RPBE//rev-vdW-DF2 gives the CH₃C(CH₂)CH₃ + O → CH₃C(CH₂)CH₂ + OH reaction with all species adsorbed on W(110) an activation barrier from the separately adsorbed reactants of 1.44 eV.
r²SCAN-D4//ωB97X-D3(BJ) gives Se(CF₃)Cl → Se(CF₃) + Cl (gas phase) (remark: not checked against measurements) a bond dissociation energy at 0 K of 2.63 eV.
ωB97M-V//r²SCAN+rVV10 predicts that the reaction O-H* + Hf(MeCp)2Me(OMe) → O-Hf(MeCp)2(OMe)* + CH4 (first ligand exchange) on hydroxylated monoclinic HfO₂(1̄11) with 2.3×10¹⁴ cm⁻² terminal and 2.3×10¹⁴ cm⁻² bridging OH groups (1.31 nm² cell) (remark: not checked against measurements) has an adsorption energy before reaction (negative if bound) of -1.67 eV and a reaction energy (from the separated reactants to the separated products, at the best site found) of -3.52 eV.
LDA gives Y-doped wurtzite Al₀.₆₇Sc₀.₃₃N with Y on 8.33% of cation sites ((0001) film at +1% biaxial strain, one quasi-random Al28Sc16Y4N48 cell) (remark: not checked against measurements) a lattice constant a of 3.343 Å and a lattice constant c of 4.848 Å.
rev-vdW-DF2 predicts that C₂H₅(a) → C₂H₄(a) + H(a) on the Mo(110) facet has a C-H distance in the transition state (breaking bond) of 1.54 Å, a magnitude of the transition state's imaginary frequency (rigid slab) of 961 cm-1, a net Bader charge on the adsorbate in the transition state of -0.67 e and a zero-point correction to the forward barrier of -0.13 eV.
PBEsol gives the band of the bend of SiH bonded to B and two Si (mixed with the wag of BH2 bonded to two Si; the lower in wavenumber of 2 such; one mode per cell) at the reacting site after the step BH3(g) + H* → BH2* + H2(g) (at a surface Si atom) on H-terminated Si(001)-(2×1) (2.4 nm² cell) (remark: not checked against measurements; the product may have lower forms; rough, from few k-points) an infrared intensity (per cell, summed over both in-plane directions) of 26 km/mol.
transition-state theory on rev-vdW-DF2//r²SCAN+rVV10 gives the reaction O-[C4H12NSi]* + HfCp2Me2 → O-Hf(C5H5)2Me* + [C4H12NSi]Me (HfCp2Me2 = bis(cyclopentadienyl)dimethylhafnium) at a full inhibitor layer of bis(dimethylamino)dimethylsilane (bound by SiMe2(NMe2)2 + H* → SiC4H12N* + C2H7N; 2.1 per nm²), less one molecule per cell, on non-crystalline SiO₂ with 4.1 surface OH groups per square nanometer (1.45 nm² cell, gas at 10 Pa) (remark: not checked against measurements; a higher saddle may lie on the way; from a constrained structure, not a true saddle; one patch of a glass that a learned potential made; the reference layer relaxed to a lower form; the slab has a lower form; with estimated vibrations) a log10 of the net rate per site in s⁻¹, ignoring competing reactions (150 °C) of -29.1, a log10 of the net rate per site in s⁻¹, ignoring competing reactions (250 °C) of -23.8 and a log10 of the net rate per site in s⁻¹, ignoring competing reactions (350 °C) of -20.2.
r²SCAN+rVV10 predicts that monoclinic (P21/c) Hf0.5Zr0.5O2 with Ti on 18.8% of the cation sites (stress-free, one quasi-random Hf13Zr13Ti6O64 cell) (remark: not checked against measurements) has a shortest edge of the pseudocubic cell of 5.057 Å, a middle edge of the pseudocubic cell of 5.145 Å and a longest edge of the pseudocubic cell of 5.255 Å.
scalar-relativistic LDA gives an isolated Ta⁰–Os⁰ atom pair (lowest electronic state found, spin-unrestricted) (remark: unlike r2SCAN's) a net number of unpaired spins (0.6 Å apart) of 3 and a net number of unpaired spins (0.9 Å apart) of 1.
ωB97M-V/SMD//B3LYP-D4 with 12 explicit outer waters gives the neutral complex [Sr(C₂H₆O₇P₂)(H₂O)₅] in water (square antiprismatic, singlet, ligand bound by 1 alcohol OH and 2 phosphoryl O, protonated at coordinated alcohol O and phosphoryl O ×2; ligand, in any protonation state: 1-hydroxyethane-1,1-diphosphonate) a total intrinsic atomic orbital charge on the outer waters of 0.14 e.
PBE0-D3(BJ)//ωB97X-D3(BJ) gives dissociative electron capture by gaseous HfHF₂ to give HfHF⁻ and atomic fluorine (remark: not checked against measurements) a thermochemical threshold energy at 0 K of 6.26 eV.
optB86b-vdW on r²SCAN geometries predicts that vacancy-assisted Ag migration in ZrN (zirconium nitride) [Fm3̄m, cubic] (on Zr's site, paired with a vacancy of Zr) (remark: not checked against measurements) has a solute-vacancy binding energy (positive if they attract) of 0.01 eV.